Calculated properties

crystal	space group	case	functional	remark	result
non-crystalline In–Ga–Zn oxide with [In]:[Ga]:[Zn] = 1:4:1	-	O atom (bonded to 3 Ga; 3.72 Å from the defect) at interstitial H (charge +1; as a hydroxyl; nearest metals Zn at 2.5 Å, Ga at 2.5 Å, Ga at 2.6 Å, Zn at 2.6 Å and Ga at 2.7 Å)	r2SCAN meta-GGA	not checked against measurements; a learned potential made the glass; without the cell's charged background, about 0.2 eV higher per unit of positive charge; with the core hole its sign may differ	initial-state oxygen 1s core-electron binding energy minus its mean value in the film without defects -0.20 eV; initial-state O 1s core-level binding energy shift relative to the same atom in the defect-free structure 0.10 eV
monoclinic P21/c HfO₂ with 6.25% cation-site Ba doping and 3.12% of O sites vacant for charge compensation	-	clamped to the polar phase's (001) plane at +2% biaxial strain, in its own lowest orientation, one quasi-random Hf30Ba2O62 cell	r2SCAN meta-GGA	not checked against measurements; the monoclinic phase is strongly distorted	energy relative to the polar orthorhombic Pca2_1 film -44.6 meV per formula unit
non-crystalline In–Ga–Zn oxide with [In]:[Ga]:[Zn] = 1:1:2	-	Zn atom (bonded to 4 O at 1.89 to 2.06 Å), defect-free, quenched sample 8	r2SCAN with semicore states	such values missed their lab check; a learned potential made the glass	C_Q (e²qQ/h) of ⁶⁷Zn 27.0 MHz
an N dangling bond (backed by two Si and one Ga) with added F near the interface of Si3N4 on the polar faces of Al0.25Ga0.75N	-	1.3 Å into the amorphous Si3N4 from interface 1, the metal face, (0001), of Al0.25Ga0.75N against Si3N4	HSE06 hybrid DFT	one site in one model; shallow levels aren't counted; a lower structure may be missing; the passivant also bonds to other atoms; the passivant doesn't stay bonded at the defect; the defect moves or rebonds away from this site	stable defect charge at EF − EV = 0, with EV that of Al₀.₂₅Ga₀.₇₅N 0.00 e; stable charge state at the CBM of Al₀.₂₅Ga₀.₇₅N -2 e
gaseous WH2(O)F2	-	-	ωB97X-D3(BJ)	-	total dipole moment 0.50 D
cubic Nb₃Al	#223	niobium atoms randomly occupying aluminum lattice sites, 6.2 per 100 lattice sites, or 25% of the Al sites, atoms at rest, averaged over directions	LDA + Kubo-Greenwood on PBEsol geometries	may be somewhat high, as the method gives the perfect crystal a resistivity too	residual electrical resistivity 59.1 micro-ohm cm; specific residual resistivity of the defects ρ0/c 9.5 μΩ cm per % of sites
4H-SiC	#186	Si-site Re, 4H polytype, hexagonal (h) Si site, charge +1, 2 unpaired electrons, no free-carrier scattering, averaged over directions	PBEsol (partly with r2SCAN force constants) + T-matrix and Boltzmann transport	the same calculation in r2SCAN missed its lab check on dopants that give free carriers; the defect's scattering is probably a little low; leaves out scattering by the defect's spin or reorientation; from a small supercell, whose images affect the defect strongly	κL at 300 K with 1 × 10¹⁷ defects/cm³ 417 W m⁻¹ K⁻¹; lattice thermal conductivity at 300 K for a defect concentration of 1 × 10¹⁸ cm⁻³ 377 W m⁻¹ K⁻¹; lattice thermal conductivity at 300 K for a defect concentration of 1 × 10¹⁹ cm⁻³ 277 W m⁻¹ K⁻¹; lattice thermal conductivity κL (300 K, 1e20 defects/cm³) 127 W m⁻¹ K⁻¹
individual Hf atom on the (100) surface of Mo	-	-	GGA-PBEsol	the same calculation in r2SCAN+rVV10 missed its lab check on barriers; probably depends on the cell's size	minimum activation energy for surface diffusion by hopping 0.978 eV; exchange diffusion barrier with a surface atom 1.545 eV
OH-functionalized amorphous SiO₂ (4.1 groups/nm²)	-	reaction (O)2SiHCl* + H2O → (O)2SiH(OH)* + HCl (co-reactant's ligand exchange; following O-H* + SiHCl3 → O-SiHCl2* + HCl and then O-H* + O-SiHCl2* → (O)2SiHCl* + HCl; the grafted Si is bonded to two O of the surface), 1.45 nm² cell	HSE06-D3(BJ)//r2SCAN+rVV10 with a CCSD(T) cluster correction	r2SCAN+rVV10 missed its lab check on barriers; one patch of a glass that a learned potential made; the saddle may be that of another motion	E(TS) − E(adsorbed reactants) 0.91 eV; E(TS) − E(separated reactants) 0.37 eV; ΔE‡_rev (adsorbed products → TS) 0.85 eV
gaseous Mo(CH3CH(CH3)O)F4	-	-	ωB97X-D3(BJ)	-	total dipole moment 3.32 D
tetragonal SnO₂	#136	rutile-type structure, in shear on (110) along [001], other stresses relaxed	GGA-PBEsol	the same calculation in r2SCAN missed its lab check	ideal shear strength τ_max (first peak of true stress vs. strain) 18.6 GPa
beta-Si₃N₄	-	Si-site Al adjacent to a missing N atom, on the N site with 3 Si neighbours at a mean 1.73 Å, net spin 0 μB at charge +2 and 1 μB at charge +1	HSE06 hybrid DFT	one charge is never the lowest (negative U); from an extrapolated curve; such barriers missed their lab check, and real ones can be far lower	classical activation energy for electron capture at charge +2, from the CC diagram 0.63 eV